compound	space group	system	method	remark	result
α-quartz silicon dioxide	P3₂21	complex of Mg replacing Si and Mg replacing Si, q = 0	r2SCAN	-	Q_Si (Bader, single atom at r = 4.4 Å from the defect centre) 3.21 e; Q_O (Bader, single atom at r = 4.8 Å from the defect centre) -1.64 e; Q_O (Bader, single atom at r = 4.9 Å from the defect centre) -1.64 e
(111)-oriented CoSi₂ with a bare surface ending in the atomic planes Si, Co, Si	-	Si atom (bonded to 2 H and 2 I) of intact adsorbed SiH2I2, adsorbed at a surface density of 0.91 × 10¹⁴ per cm²	r2SCAN on r2SCAN+rVV10 geometries	at best metastable, as a reacted form is lower	atoms-in-molecules (AIM) charge on Si in the ground state 2.23 e; net Bader charge of the core-ionized silicon atom, core-hole charge included 0.87 e; change in adsorbate Bader electron population from the ground state to the core-hole state (overestimates electron transfer) 0.85
β-silicon nitride	-	complex of a N monovacancy and C replacing N, charge +2, on the N site with 3 Si at 1.73 Å and the N site with 3 Si at 1.73 to 1.74 Å, atom: Si with 1 C at 1.68 Å and 2 N at 1.69 Å, 1.7 Å from the defect	r2SCAN	-	QTAIM atomic charge of Si in the ground state 2.81 e; change in Si Bader charge relative to the perfect crystal -0.27 e
single interstitial Si atom in a-Ta₅₀Si₂₀N₃₀	-	largest interstitial voids as initial sites, relaxed, arithmetic mean over sites	r2SCAN	a learned potential made the glass	Bader partial charge of silicon at the transition state of the lowest-activation-energy hop -0.47 e; V_Bader(Si) at the lowest-barrier saddle point 16.6 Å^3; on-site magnetic moment of silicon at the saddle point of the lowest-activation-energy hop 0.0 μ_B; nearest-neighbor distance of Si at the saddle point of the lowest-barrier hop 2.19 Å
amorphous Al₂O₃ with 7.2 OH groups/nm²	-	Si atom (in a molecule with no bond to the surface; bonded to 3 C and Cl) of intact adsorbed SiMe3Cl, adsorbed at a surface density of 0.90 × 10¹⁴ per cm²	r2SCAN on r2SCAN+rVV10 geometries	one small patch, and a learned potential made the glass; the surface is metastable, as it has a lower form; at best metastable, as a reacted form is lower	atoms-in-molecules (AIM) charge on Si in the ground state 2.80 e; net Bader charge of the core-ionized silicon atom, core-hole charge included 1.85 e; change in adsorbate Bader electron population from the ground state to the core-hole state (overestimates electron transfer) 0.07
TiSi₂(001) (Strukturbericht C54, clean surface)	-	surface Si atom (bonded to 3 Si and 2 Ti, and to O of the adsorbate; 0.6 Å above the adsorbate-free surface's top heavy atom) beside intact adsorbed RuO4, adsorbed at a surface density of 0.64 × 10¹⁴ per cm²	r2SCAN on r2SCAN+rVV10 geometries	the thin slab distorts; the surface is metastable, as it has a lower form; partly dissociated, with a bond stretched by over 18%; at best metastable, as a reacted form is lower; a bond of the surface opens	atoms-in-molecules (AIM) charge on Si in the ground state 0.52 e; net Bader charge of the core-ionized silicon atom, core-hole charge included -0.06 e
clean W(110)	-	Si atom (in H7NSi3; bonded to 3 H and N, and to 2 W of the surface) of reacted trisilylamine (split into H8NSi3 (on W) and H (on W)), adsorbed at a surface density of 0.88 × 10¹⁴ per cm²	r2SCAN on r2SCAN+rVV10 geometries	other products may be lower	atoms-in-molecules (AIM) charge on Si in the ground state 1.97 e; net Bader charge of the core-ionized silicon atom, core-hole charge included 1.03 e; change in adsorbate Bader electron population from the ground state to the core-hole state (overestimates electron transfer) 1.05
Si(100)-(2×1) with the dangling bond of every dimer atom saturated by one H	-	surface Si atom (bonded to H and 2 Si, and to O of the adsorbate; 0.1 Å above the adsorbate-free surface's top heavy atom) beside reacted CF3COOH (inserted into a surface Si-Si bond), adsorbed at a surface density of 0.85 × 10¹⁴ per cm²	r2SCAN on r2SCAN+rVV10 geometries	other products may be lower	atoms-in-molecules (AIM) charge on Si in the ground state 1.39 e; net Bader charge of the core-ionized silicon atom, core-hole charge included 0.44 e
bare AlN(10-10)	-	Si atom (in SiH3; bonded to 3 H, and to N of the surface) of reacted SiH4 (split into SiH3 (on N) and H (on Al)), coverage 1.08 per nm²	r2SCAN on r2SCAN+rVV10 geometries	other products may be lower	atoms-in-molecules (AIM) charge on Si in the ground state 2.71 e; net Bader charge of the core-ionized silicon atom, core-hole charge included 2.00 e; change in adsorbate Bader electron population from the ground state to the core-hole state (overestimates electron transfer) 0.49
bare Si0.5Ge0.5(100), with buckled dimers (p(2×2))	-	surface Si atom (bonded to Si and 2 Ge, and to Cl of the adsorbate; 0.4 Å below the adsorbate-free surface's top heavy atom) beside reacted MoO2Cl2 (split into ClMoO2 (on Ge and Si) and Cl (on Si)), coverage 0.82 per nm²	r2SCAN on r2SCAN+rVV10 geometries	one random arrangement of the alloy; other products may be lower	atoms-in-molecules (AIM) charge on Si in the ground state 0.85 e; net Bader charge of the core-ionized silicon atom, core-hole charge included -0.15 e
bare Pt(111)	-	Si atom (in C3H9Si; bonded to 3 C, and to Pt of the surface) of reacted SiMe3Cl (split into C3H9Si (on Pt) and Cl (on Pt)), coverage 0.94 per nm²	r2SCAN on r2SCAN+rVV10 geometries	other products may be lower	atoms-in-molecules (AIM) charge on Si in the ground state 2.65 e; net Bader charge of the core-ionized silicon atom, core-hole charge included 1.55 e; change in adsorbate Bader electron population from the ground state to the core-hole state (overestimates electron transfer) 1.03
4H-silicon carbide	-	complex of a C monovacancy and a Si-on-C antisite defect, 4H polytype, charge +2, on the C site with 4 Si at 1.89 Å, atom: Si with 3 C at 1.81 Å, 2.2 Å from the defect	r2SCAN	leaves out electrons in basins with no nucleus	QTAIM atomic charge of Si in the ground state 2.52 e; change in Si Bader charge relative to the perfect crystal -0.22 e
bare Pnma-NiSi(010) (shortest cell edge along b)	-	surface Si atom (bonded to 4 Ni and Si, and to O of the adsorbate; 0.1 Å below the adsorbate-free surface's top heavy atom) beside reacted Cr(CO)6 (split into C5CrO5 (on Ni and Si) and CO (on Ni)), adsorbed at a surface density of 0.89 × 10¹⁴ per cm²	r2SCAN on r2SCAN+rVV10 geometries	the thin slab distorts; the surface is metastable, as it has a lower form; other products may be lower	atoms-in-molecules (AIM) charge on Si in the ground state 0.74 e; net Bader charge of the core-ionized silicon atom, core-hole charge included 0.03 e
amorphous SiO₂ film with TiN(001) top and bottom electrodes and 1.7 × 10¹⁴ cm⁻² of extra oxygen	-	Si atom (bonded to 4 O at 1.60 to 1.68 Å; 3.3 Å into the amorphous SiO2 from the electrode's outer plane) in a stack	r2SCAN	one small model of the interface	silicon net charge from Bader partitioning of the ground-state density 3.34 e; screening charge (electrons gained) on the core-hole atom in bands within roughly 1 eV of EF 0.01
Si at an Ti site in a-Ti₄₇N₃₃O₂₀	-	unweighted average over sites	r2SCAN	a learned potential made the glass	Bader charge of Si 2.48 e; Bader volume of Si 6.0 Å^3; Si magnetic moment 0.0 μ_B; nearest-neighbor distance of Si 1.75 Å
hydroxylated monoclinic HfO2(-111), with 2.3 terminal OH and 2.3 bridging OH per nm²	-	Si atom (in SiH3; bonded to 3 H, and to 2 O of the surface) of reacted SiH3Cl (split into SiH3 (on Hf and O) and Cl (on Hf)), coverage 0.76 per nm²	r2SCAN on r2SCAN+rVV10 geometries	other products may be lower	atoms-in-molecules (AIM) charge on Si in the ground state 2.88 e; net Bader charge of the core-ionized silicon atom, core-hole charge included 2.30 e; change in adsorbate Bader electron population from the ground state to the core-hole state (overestimates electron transfer) 0.43